Calculations on the (001) surface of CaIn3Bi2 (space group C2/c) (8.9 Å film) with PBEsol yield a mean nearest-neighbour (NN) spacing of 3.066 Å, a film thickness t from the outermost nuclear positions of 7.182 Å and a minimum atomic pair distance r<sub>min</sub> of 2.862 Å.